Computed values

| crystal | symmetry | theory | remark | net magnetic moment [μB per atom] |
|---|---|---|---|---|
| IrPd6Pt9P2 | Cm | DFT (r2SCAN) | - | 0.0 |
| carborundum | P6̄m2 | r2SCAN+rVV10 | - | 0.0 |
| NbAs2S2 | R3m | r2SCAN+D3 | - | 0.0 |
| VGa₃ | I4/mmm | DFT (PBE) | - | 0.0 |
| LuHfO₃F | P2₁ | DFT (r2SCAN) | - | 0.0 |
| α-anhydrous beryllium sulfate | - | r2SCAN+rVV10 | - | 0.0 |
| BiB₃S₆ | P2₁/c | r2SCAN+rVV10 | - | 0.0 |
| Ca₃SnS₄ | Pmmm | hybrid DFT (HSE06) | - | 0.0 |
| Zn₂InSi₂As₅ | C222₁ | r2SCAN+rVV10 | - | 0.0 |
| K₂MgPb | Cmcm | r2SCAN+rVV10 | - | 0.0 |
| SrBeI4 | I41/a | r2SCAN+rVV10 | - | 0.0 |
| LuHS | P6̄m2 | DFT (r2SCAN) | - | 0.0 |
| NaLiMg₂As₂ | P6₃mc | r2SCAN+rVV10 | - | 0.0 |
| Ra₂SrHf₃O₉ | P6₃/mmc | DFT (r2SCAN) | - | 0.0 |
| Mn₃Fe₆Al₃C₂ | P4/mmm | DFT (r2SCAN) | the magnetic order is undecided | 0.9 |
| thallous chlorate | R3m | DFT (r2SCAN) | - | 0.0 |